[MS2] Na2Al2SeS3 in P1, #1 (remark: doubtful: it includes the strain energy of another functional's geometry): mixing energy relative to NaAlSe2 and NaAlS2 in the C2/c structure = 4.307 meV per atom